Simulation summary

Calculations on Hf2Ga2Al (space group Fdd2) with DFT-r2SCAN yield an unscreened free-electron (Drude) plasma energy of 3.61 eV, an unscreened plasma energy (minimum over polarisation directions) of 2.97 eV, an energy of the lowest-lying plasmon of 16.30 eV, a solar energy absorption of an opaque layer of 46 %, a daylight transmission at 10 nm thickness of 24 % and an energy width ΔE of the hyperbolic window of 0.00 eV.